Calculated properties

crystal & symmetry & functional & formation energy per atom [eV atom⁻¹] & measured \\
\hline
ordered SrBiI₀.₅Cl₀.₅ & No. 129 & rev-vdW-DF2 & -1.42 & - \\
elpasolite Rb₂KGaF₆ & No. 225 & r2SCAN & -3.07 & - \\
LiSi₂P₅ & No. 12 & r²SCAN+rVV10 & -0.25 & - \\
Li₂HfH₄ & No. 166 & r2SCAN & -0.44 & - \\
Mg2VN3 & Cmc21 & r2SCAN & -1.16 & - \\
ZnBeCl₄ & No. 82 & r2SCAN & -1.51 & - \\
Lu₃C₄I₂ & No. 12 & r²SCAN+rVV10 & -0.73 & - \\
LiTiO(BO₃) & No. 158 & r2SCAN & -2.75 & - \\
NiGa₂ & No. 225 & PBE & -0.31 & - \\
ordered Cs₀.₅Rb₀.₅GeBr₃ & No. 146 & r2SCAN & -1.21 & - \\
YZrNbN3 & P3m1 & PBEsol & -1.68 & - \\
CaSn₂P₂ & No. 166 & r2SCAN & -0.59 & - \\
BaCa₂PtAu₃ & No. 44 & PBE & -0.78 & - \\
rock-salt LaAs & - & HSE06 & -1.80 & formation enthalpy = -73 kcal/mol (NaCl structure) \\
ScAl₂O₃N & No. 160 & r2SCAN & -2.98 & - \\
Y₂CoRhB₄ & No. 31 & r2SCAN & -0.63 & - \\
Rb₂(OH)Br & No. 11 & r²SCAN+rVV10 & -1.66 & - \\
Na₂Te₅ & No. 2 & r²SCAN+rVV10 & -0.46 & - \\
Mo2ReB2 & P4/mbm & r2SCAN & -0.35 & - \\
SrPd₉Bi₂P₃ & No. 194 & r2SCAN & -0.54 & - \\
Ti₄C₃ & No. 12 & r2SCAN & -0.94 & - \\
KCu₄As & No. 63 & r²SCAN+rVV10 & -0.13 & - \\
Ta₃Re₃Si₂B & No. 189 & r2SCAN & -0.61 & - \\
Li₂AuSn & No. 216 & r2SCAN & -0.55 & - \\